Ni5Fe (P4/mmm), +1% (001) biaxial strain by HSEsol -> net moment 1.12 μB per atom
NbCoO3 (R-3) by LDA (remark: not the ground state) -> net moment 0.40 μB per atom
Cu2ErLaSi2 (P-3m1) by HSE06 -> net moment 0.51 μB per atom
VFeSc2O6 (R3), -2.4% (0001) biaxial strain by HSE06 -> net moment 0.70 μB per atom
Rh5PtCe2B2 (I4/mmm) by PBEsol+SOC -> net moment 0.09 μB per atom
Ni4Fe5Si3 (Imm2), Imm2 chemical order, 50% hetero-pairs by PBEsol -> net moment 0.82 μB per atom
Pt2RhAg5 (P3m1) by r²SCAN-L -> net moment 0.03 μB per atom
ZnAgCr4O8 (F-43m) by r2SCAN -> net moment 0.79 μB per atom
VSn3S3Se5 (P3m1) by GAM -> net moment 0.15 μB per atom
Zn3NiGd2 (Pmm2), +1.5% [010] uniaxial strain by r2SCAN -> net moment 2.47 μB per atom
Pt18Fe4CrV (I4/mmm), -2.4% (001) biaxial strain, out-of-plane dimension fixed by r2SCAN (remark: not the ground state) -> net moment 0.98 μB per atom
NdSBr (P4/nmm) by HSE06+SOC -> net moment 0.98 μB per atom
Co3Ru7Mo2 (Pm), strained +6.75% in shear between [100] and [010] by r²SCAN+rVV10 -> net moment 0.28 μB per atom
B-Gd2O3 by HSE06 -> net moment 2.80 μB per atom
CoRu2Pd (P4/mmm) by PBEsol (remark: doubtful) -> net moment 0.28 μB per atom
RhCrMo2N (P4/mmm) by LDA -> net moment 0.10 μB per atom
Cr6Fe7 (R-3m) by LDA -> net moment 0.17 μB per atom
Al3Pu (Pm-3m) by r2SCAN (remark: not the ground state) -> net moment 1.35 μB per atom
C5H10N2NiO8 (P-1), at 4 GPa by DD-RSH-CAM -> net moment 0.08 μB per atom
Fe4UC4 (I4/m) by HSE06 -> net moment 1.33 μB per atom
NiPtFe4 (P6/mmm), +2% (0001) biaxial strain by PBEsol -> net moment 1.50 μB per atom
Mn2Ir4GaAl (P4/mmm) by r2SCAN -> net moment 1.02 μB per atom
CoTaBaO6 (P312) by PBEsol+SOC -> net moment 0.22 μB per atom
MoV2TaO6 (R3), +1.6% (0001) biaxial strain, out-of-plane dimension fixed by LDA (remark: doubtful: the cells may differ in a second way, such as a distortion that only some of them made, so their differences needn't come from the stated change) -> net moment 0.31 μB per atom